Computed values

Task: estimate the GAM result for the (100) surface of Cs2CaCl2I2 (I4/mmm) (8.1 Å film).
Answer: E_vac − E_VBM 5.00 eV

Q: What does HSE03 give for a (100)-oriented surface of Ag₂GaBO₄ (#82) (film 9.7 angstroms in thickness)?
A: The E_vac − E_VBM is 5.85 eV.

Task: estimate the LDA result for the (010) surface of KZrSe2F (P21/m) (5.7 Å film).
Answer: E_vac − E_VBM 4.94 eV

Task: estimate the GGA-PBEsol result for a (110)-oriented surface of KAg₃Te₂ (#12) (film 13.0 angstroms in thickness).
Answer: E_vac − E_VBM 4.15 eV

Q: What does HSE12 give for a (100)-oriented surface of HfO₂ (#31) (film 8.5 angstroms in thickness)?
A: The E_vac − E_VBM is 6.45 eV.

Q: What does GGA-PBEsol give for a (101)-oriented surface of MgIn₂Po₄ (#121) (film 11.4 angstroms in thickness)?
A: The E_vac − E_VBM is 4.77 eV.

Task: estimate the vdW-DF2 result for a (112̄0)-oriented surface of Pb₃Sn₂STe₄ (#160) (film 6.7 angstroms in thickness).
Answer: E_vac − E_VBM 4.86 eV

Q: What does HSE give for a (001) thin film of Ba₄PbAt₄ (~11 Å thick, indexed on the ordered crystal's axes)?
A: The E_vac − E_VBM is 3.31 eV.

Task: estimate the r²SCAN result for a (010)-oriented surface of RbAu₂AsS₄ (#23) (film 11.8 angstroms in thickness).
Answer: E_vac − E_VBM 5.79 eV

Q: What does HSEsol give for a (100)-oriented surface of CdZn₂SeTe₂ (#119) (film 10.7 angstroms in thickness)?
A: The E_vac − E_VBM is 5.73 eV.

Task: estimate the MS1 result for a (100)-oriented surface of Rb₂N₃I (#127) (film 9.3 angstroms in thickness).
Answer: E_vac − E_VBM 5.21 eV

Q: What does mBEEF give for a sheet of VOF3 (Cmc21) (2 layers)?
A: The E_vac − E_VBM is 10.58 eV.

Task: estimate the r²SCAN result for a (100) thin film of Rb₂AuCuTe₂ (roughly 8 angstroms thick, using the ordered phase's crystallographic axes, outermost rubidium atoms replaced by cesium).
Answer: E_vac − E_VBM 3.05 eV

Task: estimate the r²SCAN result for a (010)-oriented surface of Zr₂TiGeO₈ (#44) (film 9.9 angstroms in thickness).
Answer: E_vac − E_VBM 7.40 eV

Task: estimate the r2SCAN+rVV10 result for a (100)-oriented surface of Ba₂CdBi₂ (#36) (film 5.0 angstroms in thickness).
Answer: E_vac − E_VBM 2.72 eV

Task: estimate the r2SCAN+D3(BJ)-ATM result for the (100) surface of In3GaP4 (I-42m) (11.5 Å film).
Answer: E_vac − E_VBM 5.51 eV